{"compound": "Li4OsO6", "space_group": "C2/m", "method": "DFT-HSE06", "theoretical E_g^dir [eV]": 2.21}
{"compound": "copper monobromide-IV", "method": "DFT-HSE06", "theoretical E_g^dir [eV]": 2.54, "expt.": "CuBr (zincblende, F-43m): band gap 2.98 eV"}